Simulation summary

Compound  Space group  System  Functional  Remark  Result
dissociative electron capture by BiO to give Bi + O⁻ in the gas phase  -  -  r²SCAN-D4//ωB97X-D3(BJ)  not checked against measurements  thermochemical threshold energy at 0 K 2.19 eV
low-density non-crystalline InGaZnO<sub>4</sub> (mass density 4.75 g/cm³)  -  O atom (bonded to 2 In and 1 Ga; 3.21 Å from the defect) at an O vacancy (charge +2; the missing O was bonded to 2 In and 1 Ga; nearest metals Ga at 2.0 Å, In at 2.4 Å, Zn at 2.8 Å, Ga at 2.8 Å and In at 2.8 Å)  r²SCAN  such values missed their lab check; a learned potential made the glass; includes a lasting rearrangement of the glass  quadrupole coupling C_Q of ¹⁷O 5.59 MHz; field-gradient asymmetry η 0.55
hydroxylated wurtzite ZnO(0001), with 5.6 bridging OH per nm²  -  reaction OH* + MeSO3H → O3SMe* + H2O (surface group's replacement), 1.08 nm² cell  r²SCAN+rVV10  not checked against measurements; the polar slab has an unscreened field  reaction energy (from the separated reactants to the separated products, at the best site found) -1.79 eV
In  I4/mmm  r2SCAN structure  r²SCAN with spin–orbit coupling + Boltzmann transport with a constant mean free path  not checked against measurements  transverse orbital magnetoresistance Δρ/ρ (averaged over three axes, with field times mean free path at 100 T nm) 0.68 %; transverse orbital magnetoresistance Δρ/ρ (averaged over three axes, with field times mean free path at 1000 T nm) 17 %; longitudinal orbital magnetoresistance Δρ/ρ (averaged over three axes, with field times mean free path at 100 T nm) 0.23 %; longitudinal orbital magnetoresistance Δρ/ρ (averaged over three axes, with field times mean free path at 1000 T nm) 6.1 %
isolated Ru adatom on Mo(110) with 25% Sn in the top layer  -  -  transition-state theory on r²SCAN+rVV10  not checked against measurements; the added element's arrangement is assumed  rate per path of hopping in the easiest direction (25 °C) 7.7e-10 s⁻¹; rate per path of hopping in the easiest direction (100 °C) 1.4e-05 s⁻¹; rate per path of hopping in the easiest direction (250 °C) 0.98 s⁻¹; rate per path of hopping in the easiest direction (400 °C) 470 s⁻¹
the gas-phase dissociation Mo(OH)4⁺ → Mo(OH)3⁺ + OH  -  -  ωB97M-V//ωB97X-D3(BJ)  not checked against measurements; a ground state's spin is unsure  dissociation energy at 0 K 3.97 eV
dissociation of adsorbed OSiO into adsorbed SiO and O on Rh(211)  -  -  rev-vdW-DF2  not checked against measurements  reaction energy (each species adsorbed separately) 0.27 eV
Al3Sc  Pm-3m  Zr on Sc's site  GGA-PBEsol  not checked against measurements  formation energy relative to that of Zr's most stable site (extreme Al-rich limit, where a native defect costs no energy) 0.00 eV; formation energy relative to that of Zr's most stable site (extreme Sc-rich limit, where a native defect costs no energy) 0.00 eV; formation energy relative to that of Zr's most stable site (chemical potentials midway between their two extremes) 0.00 eV
m-Hf<sub>0.5</sub>Zr<sub>0.5</sub>O<sub>2</sub> (-111) slab in vacuum (P21/c, 6 cation layers)  -  Hf and Zr in alternate planes, bare, doped with 2 Gd for Hf and 1 O vacancy per 44 Å² cell, dopants in the outermost cation layer  one-shot HSE06 on r²SCAN+rVV10 orbitals and geometries  not checked against measurements; the k-mesh can miss a band edge; 4f levels left out  ionisation energy (face near the dopants) 6.42 eV; ionisation energy (far face) 7.59 eV; electron affinity (face near the dopants) 1.46 eV; electron affinity (far face) 2.63 eV; theoretical band gap (counting any surface states) 4.95 eV
GaAl<sub>7</sub>N<sub>8</sub>  Cm, no. 8  chromium atom occupying an aluminum lattice site (Cr<sub>Al</sub>), alloy with ordered site occupancy, 4b crystallographic site with 4 adjacent nitrogen atoms, 1.89 Å away on average  r²SCAN  -  local moment on the Cr atom (charge +2, in its PAW sphere) 1.04 μB; local moment on the Cr atom (charge +1, in its PAW sphere) 1.84 μB; local moment on the Cr atom (charge 0, in its PAW sphere) 2.52 μB; local moment on the Cr atom (charge -1, in its PAW sphere) 3.11 μB; local moment on the Cr atom (charge -2, in its PAW sphere) 3.51 μB
a-Ta<sub>2</sub>O<sub>5</sub> with a surface OH coverage of 4.7 per nm²  -  reaction [C5H7O2]* + HfCl4 → Cl* + [C5H7O2]HfCl3* at a full inhibitor layer of acetylacetone (enol) (bound by Hacac + OH* → C5H7O2* + H2O; 3.1 per nm²), 1.27 nm² supercell  r²SCAN+rVV10  not checked against measurements; from a constrained structure, not a true saddle; one patch of a glass that a learned potential made; the slab has a lower form; the top may be a constrained point on the way into the layer  transition-state energy (relative to the separated reactants) -0.69 eV
clean (001) surface of C54-TiSi<sub>2</sub>  -  reaction MoCl5 → MoCl4* + Cl* at a full inhibitor layer of acetylacetone (enol) (bound by Hacac → C5H7O2* + H*; 2.6 per nm²), 1.57 nm² supercell  r²SCAN+rVV10  not checked against measurements; an unconfirmed saddle; the inhibitors move aside, over an unknown barrier; the slab has a lower form  transition-state energy (relative to the separated reactants) -2.20 eV; shift of the transition-state energy by the inhibitor (inhibited less uninhibited surface, each at its best site) 5.05 eV
hydroxylated monoclinic HfO<sub>2</sub>(-111) surface (2.3 terminal OH/nm², 2.3 bridging OH/nm²)  -  surface Hf atom (bonded to 6 O, and to C of the adsorbate; 1.6 Å below the adsorbate-free surface's top heavy atom) beside intact adsorbed (2,4-dimethylpentadienyl)(ethylcyclopentadienyl)ruthenium, coverage = 0.76/nm2  r²SCAN+rVV10  -  shortest bond length Hf-O 2.02 Å; longest bond length Hf-O 2.24 Å; bond length Hf-C (to the adsorbate) 2.84 Å
cuprite (red copper oxide)  -  nitrogen atom occupying an oxygen lattice site (N<sub>O</sub>), -1 charge state, T<sub>d</sub> symmetry  PBEsol at r²SCAN's lattice  -  mean distance from N to 4 Cu neighbours (for the defect's N) 1.805 Å
gas-phase reaction [BH2Me]2 → 2 BH2Me  -  -  a collision-limit estimate on ωB97M(2)//PBE0-D3(BJ)  not checked against measurements  log10 of an upper bound on the high-pressure rate constant in s⁻¹ (200 °C) 4.6; log10 of an upper bound on the high-pressure rate constant in s⁻¹ (300 °C) 7.1; log10 of an upper bound on the high-pressure rate constant in s⁻¹ (400 °C) 8.9
alpha-quartz silicon(IV) oxide  -  interstitial hydrogen neighboring interstitial hydrogen (H<sub>i</sub>–H<sub>i</sub>), minimum-energy configuration at every charge state  DD-r²SCAN  not checked against measurements  relaxation volume (charge 0) 16.1 Å³; slope of the formation energy with tensile biaxial strain in the (001) plane (charge 0) -69 meV/%; slope of the formation energy with tensile strain under uniaxial stress along [100] (charge 0, minimum over orientations) -43 meV/%; slope of the formation energy with tensile strain under uniaxial stress along [100] (charge 0, maximum over orientations) -22 meV/%
Si(111) with one H bonded to every outermost Si atom  -  etch step H2O2(g) → OH (on its neighbour Si) + OH (on the site's own Si), with the surface's Si-Si (the named bond) parted, which frees SiF3(OH) (the first reaction of H2O2 near the Si-Si back bond of (*Si)SiF3; once the site has reacted with 2 HF), 1.15 nm² surface cell  rev-vdW-DF2//r²SCAN+rVV10  r2SCAN+rVV10 missed its lab check on barriers; another bond may react more easily  activation barrier (from the adsorbed state) 0.62 eV; transition-state energy (relative to the separated reactants) 0.37 eV; reverse barrier 5.69 eV; overall barrier (largest rise from any state to a later one) 0.62 eV
a-In-Ga-O (cation ratio In:Ga = 3:1)  -  Ga atom (bonded to 4 O; 3.65 Å from the defect) at interstitial H (charge -1; as H on metal; nearest metals In at 1.8 Å, In at 2.0 Å, Ga at 2.4 Å, In at 2.9 Å and In at 3.5 Å)  r²SCAN  such values missed their lab check; a learned potential made the glass; usually not the lowest form at this charge; includes a lasting rearrangement of the glass  quadrupole coupling C_Q of ⁷¹Ga 21.7 MHz; field-gradient asymmetry η 0.25
In-Ga-Zn oxide (amorphous, 1:1:4 metal atomic ratio)  -  Zn atom (bonded to 4 O; 3.64 Å from the defect) at an O vacancy holding one H (charge -1; as H on metal; the missing O was bonded to 1 Ga and 2 Zn; nearest metals Ga at 1.9 Å, Zn at 2.0 Å, Zn at 2.5 Å, Zn at 3.5 Å and Zn at 3.6 Å)  r²SCAN  not checked against measurements; a learned potential made the glass; metals trap two of the electrons, and in HSE06 such forms are almost never as stable as charge +1; includes a lasting rearrangement of the glass; without the cell's charged background, about 0.2 eV higher per unit of positive charge; with the core hole its sign may differ  initial-state Zn 1s binding-energy shift (relative to its element's mean in the defect-free film) -0.30 eV; initial-state Zn 1s binding-energy shift (relative to the same atom without the defect) 0.10 eV
Cu(111) with adsorbed CF<sub>3</sub>C(O)CCO  -  -  rev-vdW-DF2  this method missed its lab check  formation energy (against H2O(g), CH4(g), HF(g) and H2(g)) 7.85 eV
atomic P adsorbed on Al/Ni-terminated NiAl(110)  -  -  rev-vdW-DF2  this method missed its lab check  formation energy (against PH3(g) and H2(g)) -1.07 eV
3C-metallic silver  -  substitutional scandium (Sc<sub>Ag</sub>)  r²SCAN  the same calculation in PBEsol missed its lab check  isotropic principal value of the elastic dipole (positive if it expands the crystal) 2.1 eV
single Pd adatom on a free-standing pristine InSe monolayer  -  -  rev-vdW-DF2 on r²SCAN+rVV10 geometries  not checked against measurements; a trap on the path costs more to leave  barrier to pass through the sheet from where it lands 0.32 eV
gaseous LaMeCl2⁻  -  doublet, anion of: dichloro(methyl)lanthanum  ωB97X-D3(BJ)  -  zero-point energy 0.929 eV; lowest harmonic wavenumber 40 cm-1; highest harmonic wavenumber 3075 cm-1